Computed values

Within PBE0-D3(BJ)//ωB97X-D3(BJ), the gas-phase dissociative electron attachment e⁻ + Mo(MeCp)(CO) → Mo(MeCp)⁻ + CO (remark: not checked against measurements; a ground state's spin is unsure) is found to have a thermochemical threshold energy at 0 K of 1.48 eV.

the gas-phase dissociative ionization e⁻ + CuCl(py) → CuCl + pyridine⁺ + 2 e⁻ (py: pyridine) was studied in r²SCAN-D4//ωB97X-D3(BJ) (remark: not checked against measurements), where its thermochemical threshold energy at 0 K equals 11.02 eV.

Within r²SCAN-D4//ωB97X-D3(BJ), the gas-phase dissociative ionization e⁻ + SiMe(OH) → SiMe + OH⁺ + 2 e⁻ (remark: not checked against measurements) is found to have a thermochemical threshold energy at 0 K of 18.08 eV.

the gas-phase dissociative ionization e⁻ + PH2Ph → PH2 + Ph⁺ + 2 e⁻ was studied in ωB97M-V//ωB97X-D3(BJ) (remark: not checked against measurements), where its thermochemical threshold energy at 0 K equals 11.62 eV.

the gas-phase electron-impact dissociative ionization SiHFI2 + e⁻ → H⁺ + SiFI2 + 2e⁻ was studied in PBE0-D3(BJ)//ωB97X-D3(BJ) (remark: not checked against measurements), where its thermochemical threshold energy at 0 K equals 17.15 eV.

the gas-phase dissociative electron attachment e⁻ + SiMe3(NCO) → SiMe2(NCO)⁻ + CH3 was studied in PBE0-D3(BJ)//ωB97X-D3(BJ) (remark: not checked against measurements), where its thermochemical threshold energy at 0 K equals 2.45 eV.

the gas-phase dissociative electron attachment e⁻ + Se(NEtMe)(OH) → Se(NEtMe)⁻ + OH was studied in B2GP-PLYP-D3(BJ)//ωB97X-D3(BJ) (remark: not checked against measurements), where its thermochemical threshold energy at 0 K equals 1.12 eV.

the reaction Ir(C2H4)2(g) + e⁻ → Ir(C2H4)⁺(g) + C2H4(g) + 2e⁻ was studied in PBE0-D3(BJ)//ωB97X-D3(BJ) (remark: not checked against measurements), where its thermochemical threshold energy at 0 K equals 9.84 eV.

the dissociative attachment process e + CoH2F → F + CoH2⁻ in the gas phase was studied in B2GP-PLYP-D3(BJ)//ωB97X-D3(BJ) (remark: not checked against measurements; a ground state's spin is unsure; a species has a lower, rearranged form), where its thermochemical threshold energy at 0 K equals 1.78 eV.

Within B2GP-PLYP-D3(BJ)//ωB97X-D3(BJ), the gas-phase dissociative electron attachment e⁻ + TiF4(NHMe2) → TiF3(NHMe2) + F⁻ (remark: not checked against measurements) is found to have a thermochemical threshold energy at 0 K of 2.06 eV.

Within r²SCAN-D4//ωB97X-D3(BJ), the gas-phase dissociative electron attachment e⁻ + SnF(dmamp) → SnF⁻ + dmamp (dmamp: 1-dimethylamino-2-methyl-2-propoxo) (remark: not checked against measurements) is found to have a thermochemical threshold energy at 0 K of 2.80 eV.

Within PBE0-D3(BJ)//ωB97X-D3(BJ), the gas-phase dissociative electron attachment e⁻ + AlCl(SH) → AlCl⁻ + SH (remark: not checked against measurements) is found to have a thermochemical threshold energy at 0 K of 1.87 eV.

the gas-phase dissociative ionization e⁻ + RuH → Ru⁺ + H + 2 e⁻ was studied in ωB97M-V//ωB97X-D3(BJ) (remark: not checked against measurements; includes a large, rough spin-orbit shift; an atom's spin-orbit lowering may be too small), where its thermochemical threshold energy at 0 K equals 9.62 eV.

the gas-phase DEA pathway of Ge(OH)2 with Ge(OH)⁻ as the ionic fragment and OH as the neutral fragment was studied in PBE0-D3(BJ)//ωB97X-D3(BJ) (remark: not checked against measurements), where its thermochemical threshold energy at 0 K equals 3.74 eV.

the gas-phase dissociative electron attachment e⁻ + ZnCl(OH) → Zn(OH)⁻ + Cl was studied in ωB97M-V//ωB97X-D3(BJ) (remark: not checked against measurements), where its thermochemical threshold energy at 0 K equals 2.94 eV.

the gas-phase electron-impact dissociative ionization RuI2(CO)4 + e⁻ → CO⁺ + RuI2(CO)3 + 2e⁻ was studied in PBE0-D3(BJ)//ωB97X-D3(BJ) (remark: not checked against measurements), where its thermochemical threshold energy at 0 K equals 15.36 eV.